Relaxed structures from a DFT study of CH2CH(CH2)N adsorbed on Al-terminated NiAl(100)

They can include metastable forms and reference structures, such as a clean host or a free molecule. Learned potentials proposed many of the starting structures, and made any amorphous part.

A slab (Al48C3H5NNi36), relaxed in rev-vdW-DF2 with the first 48 atoms held:
93
Lattice="10.3862 0 0 -3.9947 9.5872 0 0 0 25" pbc="T T F"
Al 1.997 0.4 6
Al 5.992 1.198 6
Al -0.399 1.997 6
Al 3.595 2.796 6
Al 7.59 3.595 6
Al 1.198 4.394 6
Al 5.193 5.193 6
Al -1.198 5.992 6
Al 2.796 6.791 6
Al 6.791 7.59 6
Al 0.399 8.389 6
Al 4.394 9.188 6
Ni 0 0 7.44
Ni 3.995 0.799 7.44
Ni 7.989 1.598 7.44
Ni 1.598 2.397 7.44
Ni 5.593 3.196 7.44
Ni -0.799 3.995 7.44
Ni 3.196 4.794 7.44
Ni 7.19 5.593 7.44
Ni 0.799 6.392 7.44
Ni 4.794 7.19 7.44
Ni -1.598 7.989 7.44
Ni 2.397 8.788 7.44
Al 1.997 0.4 8.881
Al 5.992 1.198 8.881
Al -0.399 1.997 8.881
Al 3.595 2.796 8.881
Al 7.59 3.595 8.881
Al 1.198 4.394 8.881
Al 5.193 5.193 8.881
Al -1.198 5.992 8.881
Al 2.796 6.791 8.881
Al 6.791 7.59 8.881
Al 0.399 8.389 8.881
Al 4.394 9.188 8.881
Ni 0 0 10.321
Ni 3.995 0.799 10.321
Ni 7.989 1.598 10.321
Ni 1.598 2.397 10.321
Ni 5.593 3.196 10.321
Ni -0.799 3.995 10.321
Ni 3.196 4.794 10.321
Ni 7.19 5.593 10.321
Ni 0.799 6.392 10.321
Ni 4.794 7.19 10.321
Ni -1.598 7.989 10.321
Ni 2.397 8.788 10.321
Al 2.764 6.77 11.75
Al 2.008 0.394 11.791
Al 6.012 1.229 11.764
Al -0.379 1.985 11.777
Al 3.604 2.789 11.791
Al 7.6 3.608 11.779
Al 1.218 4.38 11.777
Al 5.167 5.183 11.764
Al -1.207 5.978 11.779
Al 6.79 7.619 11.764
Al 0.378 8.359 11.764
Al 4.401 9.226 11.75
Ni 4.733 7.231 13.117
Ni 2.388 8.794 13.15
Ni 4.073 0.748 13.208
Ni -0.714 3.938 13.197
Ni 7.138 5.628 13.182
Ni 0.008 0.019 13.304
Ni 8.044 1.676 13.276
Ni 1.573 2.413 13.318
Ni 5.634 3.253 13.322
Ni 3.182 4.78 13.303
Ni 0.748 6.311 13.274
Ni -1.635 7.929 13.321
Al 2.069 0.383 14.596
Al 6.045 1.188 14.597
Al 3.637 2.737 14.596
Al 5.156 5.287 14.619
Al 2.785 6.836 14.564
Al 6.69 7.588 14.619
Al 0.429 8.344 14.597
Al 4.348 9.181 14.564
Al 7.589 3.661 14.672
Al -1.259 5.968 14.672
Al -0.376 1.937 14.768
Al 1.263 4.396 14.767
N -1.621 4.543 15.81
C -0.702 2.415 16.695
C 0.697 4.514 16.694
C -0.722 3.944 16.817
H 8.702 1.997 16.984
H 0.704 5.582 16.982
H 0.043 1.98 17.382
H 1.386 3.994 17.381
H -1.14 4.222 17.811

A slab (Al48C3H5NNi36), relaxed in rev-vdW-DF2 with the first 48 atoms held:
93
Lattice="10.3862 0 0 -3.9947 9.5872 0 0 0 25" pbc="T T F"
Al 1.997 0.4 6
Al 5.992 1.198 6
Al -0.399 1.997 6
Al 3.595 2.796 6
Al 7.59 3.595 6
Al 1.198 4.394 6
Al 5.193 5.193 6
Al -1.198 5.992 6
Al 2.796 6.791 6
Al 6.791 7.59 6
Al 0.399 8.389 6
Al 4.394 9.188 6
Ni 0 0 7.44
Ni 3.995 0.799 7.44
Ni 7.989 1.598 7.44
Ni 1.598 2.397 7.44
Ni 5.593 3.196 7.44
Ni -0.799 3.995 7.44
Ni 3.196 4.794 7.44
Ni 7.19 5.593 7.44
Ni 0.799 6.392 7.44
Ni 4.794 7.19 7.44
Ni -1.598 7.989 7.44
Ni 2.397 8.788 7.44
Al 1.997 0.4 8.881
Al 5.992 1.198 8.881
Al -0.399 1.997 8.881
Al 3.595 2.796 8.881
Al 7.59 3.595 8.881
Al 1.198 4.394 8.881
Al 5.193 5.193 8.881
Al -1.198 5.992 8.881
Al 2.796 6.791 8.881
Al 6.791 7.59 8.881
Al 0.399 8.389 8.881
Al 4.394 9.188 8.881
Ni 0 0 10.321
Ni 3.995 0.799 10.321
Ni 7.989 1.598 10.321
Ni 1.598 2.397 10.321
Ni 5.593 3.196 10.321
Ni -0.799 3.995 10.321
Ni 3.196 4.794 10.321
Ni 7.19 5.593 10.321
Ni 0.799 6.392 10.321
Ni 4.794 7.19 10.321
Ni -1.598 7.989 10.321
Ni 2.397 8.788 10.321
Al 1.987 0.406 11.791
Al 5.985 1.16 11.75
Al -0.378 2.028 11.764
Al 3.596 2.768 11.764
Al 7.622 3.617 11.75
Al 1.206 4.409 11.78
Al 5.219 5.203 11.764
Al -1.218 6.006 11.777
Al 2.785 6.778 11.78
Al 6.781 7.598 11.791
Al 0.379 8.402 11.777
Al 4.374 9.157 11.764
Ni 7.997 1.593 13.149
Ni 5.652 3.156 13.113
Ni 10.308 0.052 13.208
Ni 3.248 4.759 13.184
Ni 0.712 6.449 13.198
Ni 3.987 0.783 13.305
Ni 1.635 2.459 13.323
Ni -0.749 4.075 13.277
Ni 7.203 5.606 13.305
Ni 4.75 7.132 13.323
Ni -1.574 7.973 13.319
Ni 2.342 8.711 13.277
Al 1.925 0.417 14.595
Al 6.038 1.207 14.565
Al -0.43 2.042 14.597
Al 3.696 2.8 14.621
Al 7.599 3.549 14.565
Al 5.229 5.099 14.621
Al 6.747 7.65 14.595
Al 4.341 9.198 14.597
Al 1.258 4.418 14.673
Al 2.796 6.727 14.673
Al -1.265 5.99 14.767
Al 0.376 8.451 14.767
N 1.616 5.846 15.807
C -0.701 5.875 16.695
C 0.699 7.974 16.695
C 0.718 6.445 16.816
H -0.707 4.807 16.983
H 1.683 8.39 16.983
H -1.391 6.395 17.381
H -0.045 8.412 17.381
H 1.139 6.165 17.808
